1. TiNb3Co4Cu2 (space group Amm2): PET-OMat-S (machine-learned potential) (remark: doubtful: the cell and its end members may not have kept one structure) Ti2Co2Cu–Nb2Co2Cu mixing energy (P4/mbm endmembers as reference) 3.968 meV per atom